Simulation summary

DFT-HSE06 run on TiPdNi4 (space group F-43m), neutral Pd vacancy, 24-atom cell finished: density of states N(E) averaged over approximately EF ± 0.4 eV = 0.555 states/eV per atom
BEEF-vdW run on titanium aluminum nitride Ti₆Al₂N (space group No. 164) finished: density of states N(E) averaged over approximately EF ± 0.4 eV = 1.018 states/eV per atom
DFT-HSE06 run on Y-Sn compound Y₅Sn₃ (space group No. 140), (101) face, film 10.8 angstroms in thickness finished: work function = 3.39 eV
r2SCAN+D3(BJ)-ATM run on titanium oxide Ti₆O₇ (space group No. 12), Se replacing O (site 3 of 4), substituted fraction x = 1/14 finished: density of states N(E) averaged over approximately EF ± 0.4 eV = 0.409 states/eV per atom
DFT-r2SCAN run on Cu-Al compound CuAl₇ (space group No. 1) finished: cell length a = 2.810 Å, lattice parameter b = 4.781 Å, unit-cell parameter c = 9.524 Å
DFT-HSE06 run on Sr₄PSbICl (space group No. 10) finished: density ρ = 3.847 g/cm³, mean nearest-neighbour (NN) spacing = 3.171 Å, cell length a = 8.146 Å, lattice parameter b = 4.644 Å, unit-cell parameter c = 8.109 Å, conventional unit-cell parameter β = 110.5 degrees
DFT-PBEsol run on Ti-Co compound Ti₃Co (space group No. 63), Pd replacing Co, substituted fraction x = 1/6 finished: density of states N(E) averaged over approximately EF ± 0.4 eV = 1.277 states/eV per atom
r2SCAN+D3(BJ) run on L12 Rh₃Ta, (111) face, film 17.8 angstroms in thickness finished: density of states N(E) averaged over approximately EF ± 0.2 eV = 0.690 states/eV per atom
DFT-PBEsol run on Rh3Co7 (space group P-6m2) finished: density of states N(E) averaged over approximately EF ± 0.4 eV = 1.173 states/eV per atom, electron spin polarization in an energy window around EF = -15.53 %, polycrystalline shear modulus in the Voigt-Reuss-Hill approximation = 119.5 GPa, VRH Young's modulus = 308.3 GPa, second-order elastic constant C11 = 417.2 GPa, second-order elastic constant C12 = 176.3 GPa
DFT-r2SCAN run on strontium gold antimonide Sr₂AuSb (space group No. 123), neutral antisite Au on the Sr sublattice, supercell size: 32 atoms finished: density of states N(E) averaged over approximately EF ± 0.4 eV = 0.288 states/eV per atom
r2SCAN+D3(BJ) run on Sc-Ru-Pd compound Sc₅RuPd₄ (space group No. 123), neutral Pd-site vacancy (site 2 of 2), pure-element reservoirs, 40-atom supercell (remark: doubtful: it includes the strain energy of another functional's geometry) finished: defect formation enthalpy ΔHf = 2.58 eV
PBEsol+DMFT run on V-Co-Ru compound V₄Co₃Ru (space group No. 229) finished: largest local d moment surviving at long times in the paramagnet = 0.896 μ_B, max. instantaneous d moment = 1.948 μ_B, effective mass enhancement = 2.286
HISS run on ordered In₀.₅Al₀.₅Se (space group No. 2), (100) face, film 9.9 angstroms in thickness finished: computed direct band gap = 2.233 eV
DSH+SOC run on K2NiF4-type barium orthostannate, Sr replacing Ba, substituted fraction x = 1/10 finished: computed max. energy gap near EF = 5.762 eV, computed E_LUMO − E_HOMO = 5.762 eV
LC-ωPBE run on potassium niobium oxide K₃NbO₈ (space group No. 121), Rb replacing K (8-fold site), substituted fraction x = 1/12 finished: computed max. energy gap near EF = 10.50 eV, computed E_LUMO − E_HOMO = 10.50 eV
DFT-r2SCAN run on Mg-Sc-Au compound MgScAu₂ (space group No. 194), neutral Mg-site vacancy, supercell size: 32 atoms finished: density of states N(E) averaged over approximately EF ± 0.4 eV = 0.552 states/eV per atom